Calculated properties

Task: estimate the r2SCAN+rVV10 result for NbS2Cl2 (space group C2/m, monoclinic).
Answer: me* 2.05 m0

Task: estimate the r2SCAN result for Li6SrCa2O6 (space group R-3).
Answer: me* 0.83 m0

Task: estimate the r2SCAN result for CsZn4P3 (space group P4/mmm).
Answer: me* 0.25 m0

Task: estimate the r2SCAN+rVV10 result for the lithium copper chloride Li4CuCl5 (space group R3m, rhombohedral).
Answer: me* 0.55 m0

Q: What does PBE give for the iron phosphide FeP4 (space group P2_1/c, monoclinic)?
A: The me* is 1.01 m0.

Q: What does r2SCAN+rVV10 give for the barium manganese cadmium antimonide Ba3Mn2Cd4Sb6 (space group I4/mmm, tetragonal)?
A: The me* is 0.25 m0.

Task: estimate the r2SCAN+rVV10 result for BiOAt (space group Pnma).
Answer: me* 0.42 m0

Task: estimate the r2SCAN result for the calcium cadmium phosphide Ca2CdP2 (space group Cmc2_1, orthorhombic).
Answer: me* 0.46 m0

Task: estimate the r2SCAN result for the thallium strontium sulfide Tl2SrS2 (space group R-3m, rhombohedral).
Answer: me* 1.01 m0

Task: estimate the r2SCAN+rVV10 result for In3SeS2 (space group Cm).
Answer: me* 0.16 m0

Task: estimate the r2SCAN+rVV10 result for Rb2NaInI6 (space group Fm-3m).
Answer: me* 0.28 m0

Q: What does r2SCAN give for Na2CO3 (space group C2/m, monoclinic)?
A: The me* is 0.63 m0.

Task: estimate the r2SCAN result for NaLaO2 (space group I41/amd).
Answer: me* 0.46 m0

Q: What does r2SCAN give for O3-NaScO2?
A: The me* is 1.23 m0.

Q: What does r2SCAN give for TaSbO4 (space group C2/c)?
A: The me* is 2.06 m0.

Task: estimate the r2SCAN+rVV10 result for the copper cadmium indium selenide CuCd2InSe4 (space group I-42m, tetragonal).
Answer: me* 0.06 m0

Q: What does r2SCAN+rVV10 give for CrSiSe3 (space group R-3)?
A: The me* is 1.09 m0.

Q: What does r2SCAN give for kyawthuite (BiSbO4) (space group C2/c)?
A: The me* is 0.75 m0.

Q: What does r2SCAN give for Li8GeO6 (space group R-3, rhombohedral)?
A: The me* is 0.68 m0.

Q: What does r2SCAN give for rock-salt CdS?
A: The me* is 0.23 m0.
In experiments on CdS (P63mc), the electron mass is 0.2 m_e (at Γ).

Task: estimate the r2SCAN+U+rVV10 result for the cesium vanadium bromide CsVBr3 (space group P6_3/mmc, hexagonal).
Answer: me* 4.44 m0

Task: estimate the r2SCAN result for the thallium copper zirconium sulfide TlCuZrS3 (space group Cmcm, orthorhombic).
Answer: me* 0.84 m0

Task: estimate the r2SCAN result for the potassium manganese phosphide KMnP (space group P4/nmm, tetragonal).
Answer: me* 1.56 m0

Task: estimate the r2SCAN result for HfSnTe4 (space group Cmc21).
Answer: me* 0.41 m0

Q: What does r2SCAN give for CaHI (space group P4/nmm, tetragonal)?
A: The me* is 0.53 m0.

Q: What does r2SCAN give for the lead aluminum sulfide PbAl2S4 (space group Cccm, orthorhombic)?
A: The me* is 0.72 m0.

Q: What does r2SCAN give for SbSI (space group C2/m)?
A: The me* is 0.52 m0.

Task: estimate the r2SCAN+D4 result for Ga6P5SCl (space group Pmn2_1, orthorhombic).
Answer: me* 0.73 m0

Q: What does r2SCAN give for tetragonal SnO?
A: The me* is 0.26 m0.

Task: estimate the r2SCAN+rVV10 result for Cd7Te6I2 (space group P-4m2, tetragonal).
Answer: me* 0.14 m0

Q: What does r2SCAN give for SnI2 (space group Pmmn)?
A: The me* is 0.23 m0.

Q: What does r2SCAN give for the sodium tin oxide Na2Sn2O3 (space group Pmn2_1, orthorhombic)?
A: The me* is 0.61 m0.